Computed values

According to rev-vdW-DF2, Al(C2H5)2(MeCp) adsorbed on Al-terminated D023-ZrAl3(110) (remark: some starts fell apart, so it may be short-lived) has a ΔZPE_ads of -0.03 eV, a net Bader charge of the adsorbate of -0.52 e, a work function change upon adsorption at one adsorbate per 2.45 nm² of -0.32 eV and a highest harmonic wavenumber of the adsorbate of 3119 cm^-1. At the rev-vdW-DF2 level, adsorbed Al(CH3)2Cl on Al-terminated Ni2Al3(10-11) shows a ΔZPE_ads of 0 eV, a net Bader charge of the adsorbate of -1.25 e, a work function change upon adsorption at one adsorbate per 1.21 nm² of 0.07 eV and a highest harmonic wavenumber of the adsorbate of 3006 cm^-1. According to rev-vdW-DF2, CH3Cl adsorbed on Al/Cu-terminated θ-CuAl2(101) has a ΔZPE_ads of 0.02 eV, a net Bader charge of the adsorbate of -0.05 e, a work function change upon adsorption at one adsorbate per 1.41 nm² of -0.31 eV and a highest harmonic wavenumber of the adsorbate of 3081 cm^-1. At the rev-vdW-DF2 level, SiHF3_ads on platinum (111) (remark: some starts fell apart, so it may be short-lived) shows a ΔZPE_ads of 0.02 eV, a net Bader charge of the adsorbate of -0.03 e, a work function change upon adsorption at one adsorbate per 1.29 nm² of -0.46 eV and a highest harmonic wavenumber of the adsorbate of 2294 cm^-1. According to rev-vdW-DF2, SiBr2I2 adsorbed on Mo/Si-terminated tetragonal MoSi2(110) has a ΔZPE_ads of -0.01 eV, a net Bader charge of the adsorbate of -0.69 e, a work function change upon adsorption at one adsorbate per 1.25 nm² of 0.58 eV and a highest harmonic wavenumber of the adsorbate of 372 cm^-1.